DFT results

Calculations on the aqueous [Sr(HSO4)(H2O)7]⁺ ion (square antiprismatic, singlet, ligand bound by 1 sulfuryl O, protonated at sulfuryl O; ligand, in any protonation state: sulfate) with ωB97M-V/SMD//B3LYP-D4 with no outer waters yield a net atomic charge of strontium from intrinsic atomic orbitals of 1.78 e, an intrinsic atomic orbital charge on the hydrogen sulfate ligand of -0.99 e, an IAO charge per coordinated H2O (avg.) of 0.03 e and a partial charge on the most positive H atom from intrinsic atomic orbital analysis of 0.432 e.
Calculations on cyclo[C(CH2CH)CHCHCHCH]* + O* → cyclo[C(CH2C)CHCHCHCH]* + OH* on Ir(100) with rev-vdW-DF2 (remark: not checked against measurements) yield a reaction energy relative to isolated adsorbed species, without coadsorbate interactions of -0.17 eV.
With r2SCAN+rVV10, we obtain for the etch step (*O)3SiF + HF(g) + NH3(g) → (*O)2SiF2 + *OH + NH3(g) (HF breaking the Si-O back bond, with NH3 as the proton's relay) on a-SiO2 with a free-OH surface coverage of 1.4 groups/nm² (cleavage of the 1.66 Å bond of the Si initially coordinated by F at 1.58 Å and O at 1.62, 1.64 and 1.66 Å, cell area 1.45 nm²) (remark: one patch of a glass that a learned potential made; one site of one small amorphous model; the surface is metastable, as it has a lower form) a change in zero-point energy on co-adsorption of the two molecules before they react of 0.16 eV.
With r2SCAN on r2SCAN+rVV10 geometries, we obtain for reacted SiCl4 (split into Cl3Si (on Hf and O) and Cl (on Hf)) on F-terminated monoclinic HfO2(001) (7.6 bridging F/nm²) (θ = 0.95 nm⁻²) (remark: one of several forms of this termination; the surface is metastable, as it has a lower form; other products may be lower) an adsorbate-induced VL shift vs. the surface before adsorption of 0.17 eV.
Calculations on a single adsorbed aluminum atom on (100)-oriented copper strained 1.5% in biaxial tension with DFT (PBEsol) (remark: not checked against measurements) yield a ΔE_hop, easy direction of 0.561 eV and an energy barrier for the exchange mechanism with a surface atom of 0.626 eV.
Calculations on an O atom (neighbours Ga at 1.81 Å (which has 4 O), Zn at 1.84 Å (3 O), Zn at 1.91 Å (4 O)) in low-density non-crystalline InGaZnO4 (mass density 4.75 g/cm³) (defect-free quenched configuration #7, spectral broadening 1 eV, measured ZnO peak used as the energy calibration standard) with LAK with a full core hole on r2SCAN geometries (remark: not checked against measurements; a learned potential made the glass) yield a cross-section at the top of the only O K-edge NEXAFS peak of 1.15 Mb.
Calculations on an O atom (bonded to 4 In at 2.02 to 2.24 Å) in a-In-Ga-O (cation ratio In:Ga = 3:1) (melt-quench model no. 6, without defects) with DFT (r2SCAN) (remark: such values missed their lab check; a learned potential made the glass) yield a C_Q (e²qQ/h) of ¹⁷O of -2.35 MHz and an EFG asymmetry parameter η of 0.59.
With r2SCAN ΔSCF, we obtain for an O atom (neighbours Ga at 1.85 Å (which has 4 O), Ga at 1.88 Å (4 O), Ga at 1.97 Å (5 O); 2.89 Å from the defect) at interstitial H (charge -1; as H on metal; nearest metals Ga at 1.7 Å, In at 1.9 Å, Ga at 3.0 Å, Ga at 3.3 Å and In at 3.3 Å) in a-In-Ga-O (cation ratio In:Ga = 1:2) (remark: not checked against measurements; a learned potential made the glass; usually not the lowest form at this charge; without the cell's charged background, about 0.2 eV higher per unit of positive charge) an O 1s core-level binding energy shift relative to the O average in the defect-free film of 0.43 eV.